Calculated properties

- TiN(111)/orthorhombic Hf0.5Zr0.5O2/TiN(111) stack with 5.6 additional O atoms per nm², interstitial B (1.6 Å into the orthorhombic Hf0.5Zr0.5O2 from the electrode's outer plane that the polarization points towards; nearest its centre are B at 0.0 Å, O at 1.5 Å and Ti at 2.2 Å) in a stack: PBEsol on r2SCAN geometries (remark: atoms' shifts narrowly missed their lab check; one small model of the interface; the oxide has a head-to-head domain wall; includes a wider rearrangement of the stack; atoms move off their sites) initial-state O 1s binding energy shift due to the defect, for a single atom 2.8 Å from the defect centre 0.19 eV, initial-state Hf 4f binding energy shift due to the defect, for a single atom 2.8 Å from the defect centre 0.17 eV, initial-state O 1s binding energy shift due to the defect, for a single atom 3.0 Å from the defect centre 0.01 eV, defect-induced chemical shift of the oxygen 1s binding energy (initial state, one atom, lower-valued of 2 environments at 3.1 Å from the defect centre) -0.26 eV, defect-induced chemical shift of the oxygen 1s binding energy (initial state, one atom, higher-valued of 2 environments at 3.1 Å from the defect centre) 0.11 eV, initial-state N 1s binding energy shift due to the defect, for a single atom 3.1 Å from the defect centre -0.08 eV
- MoOI3 adsorbed on the Mo(110) surface: rev-vdW-DF2 (remark: some starts fell apart, so it may be short-lived) adsorption zero-point energy difference, adsorbed minus free state 0.01 eV, Bader net charge Q_ads -1.85 e, adsorption-induced work function change at a coverage of one adsorbate per 1.12 nm² -0.72 eV, maximum harmonic vibrational wavenumber of the adsorbate 422 cm⁻¹
- H-substituted O site in an a-HfO2 stack with W(110) electrodes on both sides and 6.2 more O per square nanometre, interface 1, 1.3 Å from the electrode's outermost plane, site bonded to 1 Hf and 2 W, 8.8×10¹³ /cm²: GGA-PBEsol (remark: one site in one model; not checked against measurements) E_f(E_F,electrode) relative to molecular H2 and molecular O2 3.59 eV
- Si(SiH3)3-OH(aq), reactant, before attack at the bond written as a dash: ωB97M-V/SMD//B3LYP-D4 Wiberg bond order between the central Si and the leaving O 0.74, net atomic charge of the silicon centre from intrinsic atomic orbitals 0.52 e, partial charge on the leaving oxygen from intrinsic atomic orbital analysis -0.90 e, energy of the highest occupied molecular orbital -9.275 eV, lowest unoccupied MO energy (orbital may be spatially diffuse) 0.667 eV
- Al(CH3)3 adsorbed on Al-terminated RuAl(100) precovered with 2.5 acac per nm², 1.61 nm² cell, acac: acetylacetonate: rev-vdW-DF2 max. Al-C bond length (adsorbate) 2.01 angstrom
- low-density amorphous InGaZnO4 (5.53 g/cm³), In atom (bonded to 6 O at 2.11 to 2.34 Å), quenched, defect-free, sample ID 5: LAK on r2SCAN geometries (remark: such values missed their lab check, which had only other elements; a learned potential made the glass) C_Q (e²qQ/h) of ¹¹⁵In 172 MHz
- zinc blende cadmium telluride, T = 300 K, BTE-RTA: r2SCAN + Boltzmann transport (3- and 4-phonon and isotope scattering) phonon frequency f_10 at 10% of the accumulated κ_ph 0.27 THz, phonon frequency f_50 at 50% of the accumulated κ_ph 0.74 THz, phonon frequency f_90 at 90% of the accumulated κ_ph 1.7 THz
- noncentrosymmetric orthorhombic Pca2₁ polymorph of ZrO2, (111) film, 0% biaxial strain, homogeneous switching via Pbcm with O crossing the cation planes: HSE06 on r2SCAN+rVV10 geometries (remark: not checked against measurements) polarization reversal barrier 166.5 meV per formula unit
- a-In–Ga–Zn–O with cation ratio In:Ga:Zn = 2:1:3, In atom (bonded to 5 O and 1 H; to 6 O without the defect; 2.25 Å from the defect) at an O vacancy holding two H (charge +2; as one H on metal and a hydroxyl; the missing O was bonded to 1 In and 2 Zn; nearest metals Zn at 1.9 Å, In at 2.2 Å, Zn at 2.4 Å, In at 3.1 Å and Zn at 3.6 Å): r2SCAN meta-GGA (remark: not checked against measurements; a learned potential made the glass; without the cell's charged background, about 0.2 eV higher per unit of positive charge; with the core hole its sign may differ) In 1s XPS binding energy shift (initial-state approximation) referenced to the mean of all In sites in the defect-free film 0.64 eV, initial-state In 1s core-level binding energy shift relative to the same atom in the defect-free structure 0.61 eV
- β-Si3N4(0001) with 6.0 F and 6.0 NH per nm², surface N atom (bonded to 3 Si; 2.7 Å below the surface's top heavy atom; one of 12 alike): r2SCAN+rVV10 shortest N–Si bond 1.72 angstrom, distance from N to its farthest bonded Si neighbor 1.73 angstrom
- wurtzite gallium nitride [P6_3mc, No. 186], substitutional iron on the gallium site adjacent to substitutional sulfur on the nitrogen site, charge +1, C3v symmetry, local vibrational mode: the 2nd highest of 2, 2-fold degenerate, in a phonon gap: RPBE at r2SCAN's lattice (remark: its lab check passed, but had no case like this) harmonic frequency 391 cm⁻¹
- COH surface species on a NbSi2(10-12) slab with silicon termination: r2SCAN+rVV10//rev-vdW-DF2 (remark: the same calculation in rev-vdW-DF2 missed its lab check) formation energy referenced to gas-phase CH4, H2O and H2 2.01 eV
- the reaction HfBr* → Hf* + Br* on Si-terminated HfSi(210) (axes b < c < a): RPBE//rev-vdW-DF2 (remark: this method puts whole depositions too far uphill) reaction energy for separately adsorbed reactants and products 0.96 eV
- the aqueous oxidation of the Si-H bond of SiH(GeH3)F-H (a cluster model of SiGe) by H2O2, 3 further explicit waters, etchant at 1 mol/L, multistep oxidation: r2SCAN-D4/SMD//B3LYP-D4 (remark: this method missed its lab check) free energy of activation ΔG_act (25 °C, max. rise from reactants or any prior minimum) 60.5 kJ/mol, base-10 logarithm of the per-bond Eyring rate in s⁻¹ at 25 °C and an etchant concentration of 1 mol L⁻¹ 2.2
- the reaction RuCl2(CO)3* + Si* → RuCl(CO)3* + SiCl* on Ru(0001): r2SCAN+rVV10//rev-vdW-DF2 (remark: the same calculation in rev-vdW-DF2 missed its lab check; only an estimate, as no saddle converged; further bonds break past the saddle) E_act vs. separately adsorbed reactants 0.51 eV
- gadolinium-doped zinc blende Al0.83Sc0.17N, 16.7 at.% on the cation sublattice, 0 GPa, Al32Sc8Gd8N48 quasirandom supercell, single configuration: r2SCAN+rVV10 (remark: the same calculation in HSE06 missed its lab check; 4f levels left out) computed E_gap (counting any defect levels) 2.99 eV
- aqueous Si(OH)3-NHCH3 + F⁻ reaction (Si–N cleavage, SiCN cluster model), 3 added explicit waters, c(etchant) = 1 mol/L, along the associative path: ωB97M-V/SMD//B3LYP-D4 (remark: this method missed its lab check) ΔG of the reactant complex vs. separated reactants (25 °C) 26.3 kJ/mol, Gibbs free energy change at 25 °C from the separated reactants to transition state 1 (Si-F bond-forming step) 39.8 kJ/mol, Gibbs free energy at 25 °C of adduct intermediate Int1 referenced to the infinitely separated reactants 35.6 kJ/mol, Gibbs energy ΔG of transition state 2 (transfer of hydrogen) relative to the infinitely separated reactants at 25 °C 41.2 kJ/mol, G_rel of intermediate 2 (adduct, 25 °C, reference: reactants at infinite separation) 19.8 kJ/mol, TS3 free energy referenced to the free reactants (H transfer, 25 °C) 23.5 kJ/mol
- amorphous SiO2 with 4.1 OH per nm², reaction O-H* + Mo(cht)(CO)3 → O-Mo(CO)3(cht·H)* (Mo(cht)(CO)3 = tricarbonyl(cycloheptatriene)molybdenum) at a full inhibitor layer of (dimethylamino)trimethylsilane (bound by SiMe3(NMe2) + H* → SiC3H9* + C2H7N; 2.8 per nm²), less one molecule per cell,, 1.45 nm² cell, gas at 10 Pa: transition-state theory on optB88-vdW//r2SCAN+rVV10 (remark: not checked against measurements; from a constrained structure, not a true saddle; one patch of a glass that a learned potential made; the slab has a lower form; with estimated vibrations) k_B T² d ln k/dT for the reaction from the adsorbed state at 250 °C 1.35 eV, log k (base 10, k in s⁻¹) for the surface reaction from the adsorbed state at 250 °C -0.4, log10(k_rev/s⁻¹) at 250 °C 5.3, log10 of the site-normalised forward rate (s⁻¹) at 250 °C, reverse step neglected -5.7
- niobium phosphide [I4_1md, No. 109], freestanding [110]-oriented nanowire, 0.78 nm in diameter,, 14-atom Nb7P7 repeat unit: r2SCAN meta-GGA (remark: magnetic here, unlike the bulk, perhaps spuriously) mean change in bond length after relaxation, relative to the as-cut structure -1.1 %, maximum wire width measured from nucleus to nucleus 6.4 angstrom
- polar orthorhombic (Pca21) HfO2 with Lu on 18.8% of the cation sites and compensating vacancies on 4.69% of the O sites, stress-free, one SQS (Hf26Lu6O61), homogeneous switching, polar layers become spacers and spacers become polar: GGA-PBEsol (remark: the same calculation in r2SCAN+rVV10 missed its lab check; the polar phase is strongly distorted; a more distorted form of the stress-free polar phase is lower; real films switch at far lower fields) intrinsic coercive field from the maximum slope of the switching path, forward 9.5 MV/cm, E_c (intrinsic, max. path slope, backward) 0.9 MV/cm
- reaction RhCp(CO)2* + H* → Rh(CO)2* + CpH* on Rh(111): RPBE//rev-vdW-DF2 (remark: this method puts whole depositions too far uphill) reaction energy for separately adsorbed reactants and products 0.29 eV
- niobium arsenide [I4_1md, No. 109], free-standing (001) slab, 1.77 nm thick,, non-symmetric slab, 12 layers of atoms with niobium topmost, at 300 K, current parallel to the less resistive <100> axis in the film plane: r2SCAN meta-GGA (remark: not checked against measurements; magnetic here, unlike the bulk, perhaps spuriously) Sharvin conductance per width G_Sh/W at a Fermi-level offset of -0.2 eV 7.04 G₀/nm, Sharvin conductance per width G_Sh/W at a Fermi-level offset of -0.1 eV 6.20 G₀/nm, Sharvin conductance per width G_Sh/W at a Fermi-level offset of +0.1 eV 4.94 G₀/nm, Sharvin conductance per width G_Sh/W at a Fermi-level offset of +0.2 eV 4.76 G₀/nm
- rhombohedral Sb2Te3 [R-3m], Zr on Sb's site: DD-RSH-CAM (remark: a further charge may be stable; this method missed its lab check) highest stable defect charge state 1 e, minimum stable charge state 0.00 e
- sp²-bonded a-BN, reaction B-N + NH3 → B-NH2 + H-N of one molecule with one B-N bond, representative scissile bond of 1.46 Å, attacked B center 3-fold coordinated by N, departing N 3-fold by B, angled 106° and 128° from that bond: PBE0-D3(BJ) on r2SCAN+rVV10 geometries (remark: not checked against measurements; the glass is a bond-switching model; other bonds change too; the molecule is no longer intact at the start) insertion energy of the intact molecule from the gas phase to a site beside the bond in the empty glass -0.08 eV